Relaxed structures from a DFT study of CO adsorbed on Si-terminated PtSi(011) (axes b < a < c) precovered with 12.7 Pt per nm²

They can include metastable forms and reference structures, such as a clean host or a free molecule. Learned potentials proposed many of the starting structures, and made any amorphous part.

A slab (COPt68Si48), relaxed in rev-vdW-DF2 with the first 48 atoms held:
118
Lattice="13.2958 0 0 -5.9615 11.8844 0 0 0 25" pbc="T T F"
Si 6.135 1.099 6
Si 12.101 1.52 6
Si 1.321 4.07 6
Si 7.286 4.491 6
Si -3.494 7.041 6
Si 2.472 7.462 6
Si 4.988 10.012 6
Si -2.342 10.433 6
Pt 3.877 0.831 6.859
Pt 8.06 2.352 6.859
Pt -0.938 3.802 6.859
Pt 3.245 5.323 6.859
Pt 7.544 6.773 6.859
Pt -1.569 8.294 6.859
Pt 2.729 9.744 6.859
Pt 6.912 11.265 6.859
Pt 10.164 0.376 7.21
Pt 1.167 1.826 7.21
Pt 5.35 3.347 7.21
Pt 9.648 4.797 7.21
Pt 0.535 6.318 7.21
Pt 4.834 7.768 7.21
Pt -4.279 9.289 7.21
Pt 0.019 10.739 7.21
Si 7.906 0.108 8.069
Si 10.422 2.658 8.069
Si 3.091 3.079 8.069
Si 5.607 5.629 8.069
Si -1.723 6.051 8.069
Si 0.793 8.601 8.069
Si 6.758 9.022 8.069
Si -4.021 11.572 8.069
Si 4.608 0.151 9.099
Si 7.124 2.701 9.099
Si -0.206 3.122 9.099
Si 2.31 5.672 9.099
Si 8.275 6.093 9.099
Si -2.505 8.643 9.099
Si 3.461 9.065 9.099
Si 5.977 11.615 9.099
Pt 0.567 0.984 9.958
Pt 4.866 2.433 9.958
Pt 9.049 3.955 9.958
Pt 0.051 5.405 9.958
Pt 4.234 6.926 9.958
Pt 8.533 8.376 9.958
Pt -0.58 9.897 9.958
Pt 3.719 11.347 9.958
Pt 6.972 0.463 10.25
Pt 11.165 1.981 10.222
Pt 2.159 3.444 10.244
Pt 6.342 4.943 10.232
Pt -2.657 6.405 10.246
Pt 1.532 7.921 10.235
Pt -3.282 10.892 10.234
Pt 5.82 9.378 10.258
Si 2.924 1.281 11.147
Si 6.582 7.217 11.124
Si 8.851 1.726 11.186
Si -1.895 4.249 11.15
Si 4.048 4.684 11.211
Si -0.766 7.657 11.194
Si 1.786 10.186 11.165
Si 7.723 10.623 11.197
Si 9.277 7.586 12.25
Si 5.57 1.618 12.278
Si 8.092 4.191 12.335
Si 0.736 4.597 12.271
Si 3.254 7.182 12.318
Si 4.444 10.514 12.268
Si -0.407 1.232 12.355
Si -1.535 10.161 12.35
Pt 10.482 0.926 12.778
Pt 1.589 2.433 12.821
Pt 5.68 3.91 12.835
Pt 10.079 5.404 12.838
Pt 0.854 6.877 12.827
Pt -3.962 9.865 12.844
Pt 0.481 11.342 12.849
Pt 5.27 8.328 12.863
Pt 3.626 0.411 13.233
Pt -1.194 3.392 13.235
Pt 7.353 6.368 13.176
Pt -1.742 8.021 13.342
Pt 2.532 9.319 13.251
Pt 6.704 10.953 13.327
Pt 7.863 2.057 13.355
Pt 3.06 5.061 13.364
Si 9.462 0.553 14.846
Pt 0.037 1.507 14.925
Si 4.562 3.54 14.873
Pt 8.593 4.498 14.937
Si 8.293 9.378 14.907
Si -0.032 6.431 14.961
Pt -1.083 10.502 14.976
Si 6.006 7.04 15.134
Pt 3.725 7.548 15.079
Si 2.325 0.747 15.341
Si 1.177 9.849 15.27
Si 10.822 3.779 15.403
Pt 2.336 3.142 15.492
Pt -2.34 6.196 15.527
Pt 7.179 0.395 15.587
Pt 4.612 1.314 15.6
Pt -0.187 4.179 15.642
Pt 8.286 7.138 15.645
Pt 6.005 9.374 15.621
Pt 3.431 10.264 15.676
Pt -2.933 8.876 15.85
Pt 1.975 5.825 15.979
Pt 11.387 0.227 16.115
Pt 6.611 3.144 16.128
Pt 9.326 2.283 16.326
Pt 4.821 5.368 16.322
Pt -0.206 8.286 16.275
Pt -5.161 11.192 16.287
C 6.262 4.499 17.535
O 6.629 4.758 18.619

A slab (COPt68Si48), relaxed in rev-vdW-DF2 with the first 48 atoms held:
118
Lattice="13.2958 0 0 -5.9615 11.8844 0 0 0 25" pbc="T T F"
Si 6.135 1.099 6
Si 12.101 1.52 6
Si 1.321 4.07 6
Si 7.286 4.491 6
Si -3.494 7.041 6
Si 2.472 7.462 6
Si 4.988 10.012 6
Si -2.342 10.433 6
Pt 3.877 0.831 6.859
Pt 8.06 2.352 6.859
Pt -0.938 3.802 6.859
Pt 3.245 5.323 6.859
Pt 7.544 6.773 6.859
Pt -1.569 8.294 6.859
Pt 2.729 9.744 6.859
Pt 6.912 11.265 6.859
Pt 10.164 0.376 7.21
Pt 1.167 1.826 7.21
Pt 5.35 3.347 7.21
Pt 9.648 4.797 7.21
Pt 0.535 6.318 7.21
Pt 4.834 7.768 7.21
Pt -4.279 9.289 7.21
Pt 0.019 10.739 7.21
Si 7.906 0.108 8.069
Si 10.422 2.658 8.069
Si 3.091 3.079 8.069
Si 5.607 5.629 8.069
Si -1.723 6.051 8.069
Si 0.793 8.601 8.069
Si 6.758 9.022 8.069
Si -4.021 11.572 8.069
Si 4.608 0.151 9.099
Si 7.124 2.701 9.099
Si -0.206 3.122 9.099
Si 2.31 5.672 9.099
Si 8.275 6.093 9.099
Si -2.505 8.643 9.099
Si 3.461 9.065 9.099
Si 5.977 11.615 9.099
Pt 0.567 0.984 9.958
Pt 4.866 2.433 9.958
Pt 9.049 3.955 9.958
Pt 0.051 5.405 9.958
Pt 4.234 6.926 9.958
Pt 8.533 8.376 9.958
Pt -0.58 9.897 9.958
Pt 3.719 11.347 9.958
Pt 6.96 0.462 10.229
Pt 1.535 7.904 10.223
Pt 5.834 9.391 10.237
Pt -3.312 10.871 10.248
Pt 11.162 1.975 10.282
Pt 2.168 3.451 10.26
Pt 6.354 4.953 10.285
Pt -2.669 6.409 10.25
Si 2.896 1.275 11.126
Si -1.937 4.264 11.146
Si 6.579 7.238 11.139
Si -0.719 7.643 11.14
Si 1.763 10.184 11.126
Si 8.889 1.681 11.168
Si 4.112 4.651 11.218
Si 7.733 10.613 11.251
Si 0.808 4.618 12.204
Si 9.238 7.68 12.246
Si 4.421 10.639 12.246
Si -0.447 1.294 12.315
Si 5.582 1.703 12.271
Si 8.098 4.252 12.311
Si 3.356 7.13 12.382
Si -1.588 10.161 12.359
Pt 1.576 2.433 12.846
Pt 0.937 6.922 12.848
Pt 5.286 8.432 12.829
Pt 0.436 11.336 12.804
Pt 10.056 5.454 12.913
Pt 10.451 1.062 12.97
Pt 5.741 4.007 12.963
Pt -3.948 9.953 12.96
Pt 3.683 0.503 13.19
Pt -1.145 3.569 13.247
Pt 7.389 6.558 13.233
Pt -1.81 7.904 13.208
Pt 2.538 9.332 13.171
Pt 7.835 2.033 13.258
Pt 3.099 4.941 13.343
Pt 6.619 11.025 13.303
Si -0.668 5.757 14.35
Pt 9.579 3.618 14.788
Si 9.251 0.307 14.873
Pt 0.077 1.441 14.944
Pt 3.684 7.387 14.908
Pt -1.281 10.408 14.905
Si 4.614 3.551 15.071
Si 1.007 9.644 15.111
Si 7.988 7.971 15.232
Si 2.336 0.647 15.313
Pt 1.47 5.836 15.438
Pt -5.047 10.64 15.448
Pt 6.997 0.12 15.537
Pt 2.287 3.124 15.549
Pt -3.149 8.569 15.537
Pt 5.923 9.028 15.504
Pt 6.866 3.079 15.562
Pt -0.391 7.886 15.6
Pt 4.577 1.277 15.657
Pt 3.28 10.005 15.709
Pt 7.786 5.639 15.774
Pt -2.535 5.956 15.791
Pt 5.42 11.75 15.829
Si 11.193 2.259 15.959
Pt -0.459 3.951 16.093
Si 5.719 6.685 16.076
Pt 3.95 5.234 16.484
Pt 9.002 1.751 16.647
C -1.6 5.108 17.37
O -1.688 5.185 18.536

A slab (COPt68Si48), relaxed in rev-vdW-DF2 with the first 48 atoms held:
118
Lattice="13.2958 0 0 -5.9615 11.8844 0 0 0 25" pbc="T T F"
Si 6.135 1.099 6
Si 12.101 1.52 6
Si 1.321 4.07 6
Si 7.286 4.491 6
Si -3.494 7.041 6
Si 2.472 7.462 6
Si 4.988 10.012 6
Si -2.342 10.433 6
Pt 3.877 0.831 6.859
Pt 8.06 2.352 6.859
Pt -0.938 3.802 6.859
Pt 3.245 5.323 6.859
Pt 7.544 6.773 6.859
Pt -1.569 8.294 6.859
Pt 2.729 9.744 6.859
Pt 6.912 11.265 6.859
Pt 10.164 0.376 7.21
Pt 1.167 1.826 7.21
Pt 5.35 3.347 7.21
Pt 9.648 4.797 7.21
Pt 0.535 6.318 7.21
Pt 4.834 7.768 7.21
Pt -4.279 9.289 7.21
Pt 0.019 10.739 7.21
Si 7.906 0.108 8.069
Si 10.422 2.658 8.069
Si 3.091 3.079 8.069
Si 5.607 5.629 8.069
Si -1.723 6.051 8.069
Si 0.793 8.601 8.069
Si 6.758 9.022 8.069
Si -4.021 11.572 8.069
Si 4.608 0.151 9.099
Si 7.124 2.701 9.099
Si -0.206 3.122 9.099
Si 2.31 5.672 9.099
Si 8.275 6.093 9.099
Si -2.505 8.643 9.099
Si 3.461 9.065 9.099
Si 5.977 11.615 9.099
Pt 0.567 0.984 9.958
Pt 4.866 2.433 9.958
Pt 9.049 3.955 9.958
Pt 0.051 5.405 9.958
Pt 4.234 6.926 9.958
Pt 8.533 8.376 9.958
Pt -0.58 9.897 9.958
Pt 3.719 11.347 9.958
Pt 2.168 3.437 10.225
Pt -2.686 6.403 10.248
Pt -3.281 10.893 10.198
Pt 6.952 0.49 10.261
Pt 11.152 1.983 10.269
Pt 6.359 4.937 10.273
Pt 1.523 7.924 10.288
Pt 5.816 9.358 10.273
Si 2.985 1.252 11.112
Si 1.73 10.234 11.078
Si 8.882 1.714 11.225
Si -1.936 4.273 11.161
Si 4.12 4.602 11.2
Si 6.547 7.219 11.239
Si -0.752 7.632 11.182
Si 7.707 10.623 11.178
Si 0.806 4.528 12.187
Si 9.275 7.603 12.249
Si -0.422 1.221 12.287
Si 5.642 1.703 12.318
Si 8.004 4.362 12.275
Si 3.336 7.083 12.252
Si -1.502 10.181 12.334
Si 4.465 10.558 12.39
Pt 1.649 2.375 12.747
Pt -3.887 9.905 12.778
Pt 10.487 1.009 12.901
Pt 10.046 5.381 12.915
Pt 0.913 6.728 12.921
Pt 0.489 11.298 12.924
Pt 5.679 3.979 13.026
Pt 5.224 8.308 13.047
Pt 2.44 9.184 13.011
Pt 3.734 0.505 13.211
Pt -1.044 3.395 13.174
Pt 3.111 4.982 13.294
Pt 7.43 6.58 13.325
Pt -1.766 7.986 13.258
Pt 6.77 10.986 13.314
Pt 7.87 2.23 13.354
Pt 3.308 11.086 14.672
Pt 0.333 1.536 14.882
Pt -1.288 5.635 14.897
Pt 10.099 3.409 14.952
Si -3.857 9.612 15.126
Si 1.051 10.047 15.103
Pt -1.633 10.52 15.112
Si 4.824 3.816 15.291
Si 1.401 6.455 15.255
Si 2.481 0.546 15.447
Pt 2.499 3.148 15.421
Si 5.027 7.604 15.44
Pt 6.898 0.423 15.516
Si 9.006 1.415 15.531
Pt 8.951 5.705 15.497
Pt -0.161 8.144 15.538
Pt 5.49 9.88 15.507
Pt 11.249 0.803 15.702
Pt 4.613 1.507 15.682
Pt 6.328 5.716 15.73
Pt 7.653 8.146 15.727
Pt 2.754 8.422 15.703
Si -0.969 3.334 15.756
Pt -2.792 7.748 15.814
Pt 7.343 3.204 15.917
Pt 3.522 5.722 16.008
Pt -5.42 11.018 15.965
Pt 0.776 4.663 16.545
C 7.257 3.61 17.756
O 7.244 3.773 18.892

A slab (COPt68Si48), relaxed in rev-vdW-DF2 with the first 48 atoms held:
118
Lattice="13.2958 0 0 -5.9615 11.8844 0 0 0 25" pbc="T T F"
Si 6.135 1.099 6
Si 12.101 1.52 6
Si 1.321 4.07 6
Si 7.286 4.491 6
Si -3.494 7.041 6
Si 2.472 7.462 6
Si 4.988 10.012 6
Si -2.342 10.433 6
Pt 3.877 0.831 6.859
Pt 8.06 2.352 6.859
Pt -0.938 3.802 6.859
Pt 3.245 5.323 6.859
Pt 7.544 6.773 6.859
Pt -1.569 8.294 6.859
Pt 2.729 9.744 6.859
Pt 6.912 11.265 6.859
Pt 10.164 0.376 7.21
Pt 1.167 1.826 7.21
Pt 5.35 3.347 7.21
Pt 9.648 4.797 7.21
Pt 0.535 6.318 7.21
Pt 4.834 7.768 7.21
Pt -4.279 9.289 7.21
Pt 0.019 10.739 7.21
Si 7.906 0.108 8.069
Si 10.422 2.658 8.069
Si 3.091 3.079 8.069
Si 5.607 5.629 8.069
Si -1.723 6.051 8.069
Si 0.793 8.601 8.069
Si 6.758 9.022 8.069
Si -4.021 11.572 8.069
Si 4.608 0.151 9.099
Si 7.124 2.701 9.099
Si -0.206 3.122 9.099
Si 2.31 5.672 9.099
Si 8.275 6.093 9.099
Si -2.505 8.643 9.099
Si 3.461 9.065 9.099
Si 5.977 11.615 9.099
Pt 0.567 0.984 9.958
Pt 4.866 2.433 9.958
Pt 9.049 3.955 9.958
Pt 0.051 5.405 9.958
Pt 4.234 6.926 9.958
Pt 8.533 8.376 9.958
Pt -0.58 9.897 9.958
Pt 3.719 11.347 9.958
Pt 11.165 1.983 10.249
Pt 2.148 3.439 10.233
Pt 6.35 4.95 10.222
Pt -2.655 6.414 10.236
Pt 1.525 7.903 10.236
Pt -3.287 10.89 10.243
Pt 6.971 0.463 10.255
Pt 5.818 9.377 10.254
Si -1.877 4.259 11.149
Si 6.57 7.222 11.144
Si 1.779 10.178 11.121
Si 2.915 1.284 11.155
Si 8.874 1.703 11.2
Si 4.03 4.698 11.167
Si -0.752 7.642 11.209
Si 7.715 10.631 11.195
Si 4.517 10.574 12.241
Si 5.548 1.588 12.268
Si 8.043 4.166 12.344
Si 0.722 4.633 12.304
Si 3.273 7.189 12.332
Si 9.198 7.564 12.257
Si -1.586 10.162 12.321
Si -0.415 1.272 12.357
Pt 1.592 2.464 12.819
Pt 5.647 3.887 12.767
Pt 10.023 5.384 12.783
Pt 0.454 11.286 12.842
Pt 10.471 0.975 12.872
Pt 0.87 6.915 12.888
Pt 5.271 8.366 12.875
Pt -3.98 9.831 12.856
Pt 3.627 0.413 13.242
Pt 7.279 6.348 13.217
Pt 2.597 9.378 13.18
Pt 7.804 1.992 13.32
Pt -1.221 3.418 13.278
Pt 3.057 5.054 13.319
Pt -1.775 8.027 13.33
Pt 6.756 11.004 13.345
Si 9.311 0.456 14.879
Si 4.643 3.576 14.853
Pt 8.491 4.402 14.873
Pt 0.042 1.613 14.965
Si -0.28 6.664 14.952
Pt 3.746 7.567 15.027
Si 1.146 10.062 15.042
Pt -1.154 10.537 15.045
Si 8.583 9.339 15.051
Si 2.3 0.851 15.291
Si 6 6.831 15.308
Si 10.804 3.609 15.391
Pt -2.483 5.989 15.394
Pt 2.372 3.254 15.489
Pt 6.199 9.221 15.547
Pt 8.309 7.088 15.637
Pt 7.07 0.475 15.676
Pt 4.549 1.376 15.654
Pt -0.182 4.29 15.685
Pt 3.381 10.131 15.738
Pt 5.462 11.874 15.728
Pt 1.843 6.074 16.019
Pt -2.703 8.615 15.985
Pt 6.535 3.224 16.164
Pt -5.156 11.245 16.24
Pt 9.217 2.237 16.315
Pt 4.594 5.32 16.323
Pt 0.135 8.441 16.331
C 0.93 4.879 17.339
O 0.91 4.625 18.482

A slab (COPt68Si48), relaxed in rev-vdW-DF2 with the first 48 atoms held:
118
Lattice="13.2958 0 0 -5.9615 11.8844 0 0 0 25" pbc="T T F"
Si 6.135 1.099 6
Si 12.101 1.52 6
Si 1.321 4.07 6
Si 7.286 4.491 6
Si -3.494 7.041 6
Si 2.472 7.462 6
Si 4.988 10.012 6
Si -2.342 10.433 6
Pt 3.877 0.831 6.859
Pt 8.06 2.352 6.859
Pt -0.938 3.802 6.859
Pt 3.245 5.323 6.859
Pt 7.544 6.773 6.859
Pt -1.569 8.294 6.859
Pt 2.729 9.744 6.859
Pt 6.912 11.265 6.859
Pt 10.164 0.376 7.21
Pt 1.167 1.826 7.21
Pt 5.35 3.347 7.21
Pt 9.648 4.797 7.21
Pt 0.535 6.318 7.21
Pt 4.834 7.768 7.21
Pt -4.279 9.289 7.21
Pt 0.019 10.739 7.21
Si 7.906 0.108 8.069
Si 10.422 2.658 8.069
Si 3.091 3.079 8.069
Si 5.607 5.629 8.069
Si -1.723 6.051 8.069
Si 0.793 8.601 8.069
Si 6.758 9.022 8.069
Si -4.021 11.572 8.069
Si 4.608 0.151 9.099
Si 7.124 2.701 9.099
Si -0.206 3.122 9.099
Si 2.31 5.672 9.099
Si 8.275 6.093 9.099
Si -2.505 8.643 9.099
Si 3.461 9.065 9.099
Si 5.977 11.615 9.099
Pt 0.567 0.984 9.958
Pt 4.866 2.433 9.958
Pt 9.049 3.955 9.958
Pt 0.051 5.405 9.958
Pt 4.234 6.926 9.958
Pt 8.533 8.376 9.958
Pt -0.58 9.897 9.958
Pt 3.719 11.347 9.958
Pt 6.365 4.965 10.217
Pt -2.663 6.407 10.216
Pt 1.53 7.89 10.22
Pt 5.795 9.378 10.23
Pt 6.979 0.449 10.298
Pt 11.147 1.974 10.259
Pt 2.145 3.41 10.295
Pt -3.306 10.893 10.301
Si -1.864 4.252 11.125
Si 4.043 4.685 11.143
Si 6.533 7.257 11.109
Si 1.784 10.163 11.133
Si 8.889 1.697 11.246
Si -0.743 7.617 11.161
Si 7.721 10.613 11.182
Si 2.923 1.274 11.259
Si 9.22 7.548 12.226
Si -1.685 10.203 12.234
Si 4.495 10.656 12.248
Si -0.395 1.333 12.296
Si 5.694 1.558 12.274
Si 8.085 4.231 12.334
Si 0.871 4.568 12.315
Si 3.235 7.254 12.258
Pt 5.692 3.875 12.728
Pt 10.084 5.408 12.779
Pt 0.876 6.89 12.862
Pt 5.21 8.371 12.871
Pt 0.36 11.202 12.943
Pt 10.492 1.063 12.966
Pt 1.663 2.334 13.044
Pt -3.966 9.75 12.988
Pt 7.273 6.427 13.148
Pt -1.099 3.502 13.219
Pt 2.662 9.462 13.175
Pt 6.687 11.035 13.243
Pt 3.806 0.483 13.33
Pt 3.159 5.118 13.301
Pt -1.729 8.029 13.255
Pt 7.883 2.09 13.365
Pt 0.58 8.99 14.825
Si 4.855 3.805 14.881
Pt 8.414 4.63 14.861
Pt 7.018 8.694 14.933
Pt -0.326 1.584 15.035
Si -0.272 6.749 15.065
Si 9.644 0.666 15.181
Si 2.239 1.136 15.294
Pt -2.26 5.493 15.321
Pt 4.279 8.368 15.407
Si -3.919 9.178 15.357
Si -0.088 11.154 15.4
Pt 0.273 4.451 15.529
Pt 2.164 6.595 15.548
Si 6.85 6.365 15.637
Pt 5.391 10.962 15.613
Pt 2.682 3.45 15.737
Pt 2.704 10.459 15.671
Pt -5.186 11.147 15.657
Pt 4.712 1.631 15.829
Si 11.51 3.225 15.778
Pt -2.378 10.989 15.845
Pt 7.333 0.978 15.927
Pt 4.709 5.777 16.093
Pt 9.034 7.021 16.113
Pt -1.833 8.292 16.063
Pt 9.381 2.695 16.356
Pt 6.571 3.546 16.395
C 1.712 5.072 16.91
O 1.738 5.118 18.095

A slab (Pt68Si48), relaxed in rev-vdW-DF2 with the first 48 atoms held:
116
Lattice="13.2958 0 0 -5.9615 11.8844 0 0 0 25" pbc="T T F"
Si 6.135 1.099 6
Si 12.101 1.52 6
Si 1.321 4.07 6
Si 7.286 4.491 6
Si -3.494 7.041 6
Si 2.472 7.462 6
Si 4.988 10.012 6
Si -2.342 10.433 6
Pt 3.877 0.831 6.859
Pt 8.06 2.352 6.859
Pt -0.938 3.802 6.859
Pt 3.245 5.323 6.859
Pt 7.544 6.773 6.859
Pt -1.569 8.294 6.859
Pt 2.729 9.744 6.859
Pt 6.912 11.265 6.859
Pt 10.164 0.376 7.21
Pt 1.167 1.826 7.21
Pt 5.35 3.347 7.21
Pt 9.648 4.797 7.21
Pt 0.535 6.318 7.21
Pt 4.834 7.768 7.21
Pt -4.279 9.289 7.21
Pt 0.019 10.739 7.21
Si 7.906 0.108 8.069
Si 10.422 2.658 8.069
Si 3.091 3.079 8.069
Si 5.607 5.629 8.069
Si -1.723 6.051 8.069
Si 0.793 8.601 8.069
Si 6.758 9.022 8.069
Si -4.021 11.572 8.069
Si 4.608 0.151 9.099
Si 7.124 2.701 9.099
Si -0.206 3.122 9.099
Si 2.31 5.672 9.099
Si 8.275 6.093 9.099
Si -2.505 8.643 9.099
Si 3.461 9.065 9.099
Si 5.977 11.615 9.099
Pt 0.567 0.984 9.958
Pt 4.866 2.433 9.958
Pt 9.049 3.955 9.958
Pt 0.051 5.405 9.958
Pt 4.234 6.926 9.958
Pt 8.533 8.376 9.958
Pt -0.58 9.897 9.958
Pt 3.719 11.347 9.958
Pt 6.966 0.464 10.243
Pt 11.162 1.979 10.224
Pt 2.158 3.443 10.236
Pt 6.341 4.938 10.228
Pt -2.661 6.406 10.248
Pt 1.53 7.919 10.241
Pt -3.283 10.886 10.234
Pt 5.824 9.378 10.258
Si 2.927 1.28 11.134
Si -1.904 4.249 11.145
Si 6.591 7.21 11.127
Si 8.845 1.725 11.182
Si 4.057 4.675 11.206
Si -0.763 7.659 11.188
Si 1.772 10.192 11.164
Si 7.725 10.619 11.203
Si 9.327 7.602 12.24
Si 5.553 1.655 12.298
Si 8.088 4.22 12.323
Si 0.727 4.598 12.261
Si 3.245 7.191 12.327
Si -1.539 10.187 12.349
Si 4.416 10.51 12.274
Si -0.427 1.215 12.354
Pt 10.466 0.926 12.783
Pt 1.564 2.427 12.794
Pt 0.848 6.866 12.845
Pt 0.471 11.372 12.843
Pt 5.675 3.946 12.86
Pt 10.091 5.403 12.856
Pt 5.275 8.324 12.856
Pt -3.961 9.885 12.859
Pt 3.607 0.441 13.236
Pt -1.194 3.39 13.226
Pt 7.402 6.398 13.185
Pt 7.866 2.094 13.339
Pt 3.055 5.058 13.343
Pt -1.714 8.038 13.339
Pt 2.502 9.331 13.253
Pt 6.673 10.928 13.329
Si 9.451 0.602 14.866
Pt 0.04 1.46 14.889
Si 8.183 9.38 14.873
Si 4.579 3.643 14.957
Pt 8.598 4.575 15.005
Si 0.086 6.387 15.029
Pt -1.087 10.572 14.991
Si 5.979 7.044 15.094
Pt 3.691 7.569 15.064
Si 10.83 3.844 15.335
Si 1.16 9.839 15.298
Si 2.362 0.681 15.415
Pt 2.329 3.062 15.42
Pt -2.288 6.25 15.534
Pt 7.171 0.376 15.566
Pt 4.626 1.351 15.594
Pt -0.168 4.142 15.652
Pt 8.235 7.164 15.708
Pt -2.992 8.924 15.707
Pt 5.948 9.371 15.662
Pt 3.41 10.292 15.668
Pt 6.65 3.127 15.959
Pt 2.092 5.694 15.985
Pt 11.377 0.235 16.128
Pt -0.316 8.299 16.215
Pt 9.394 2.342 16.34
Pt 4.925 5.428 16.348
Pt -5.191 11.169 16.3
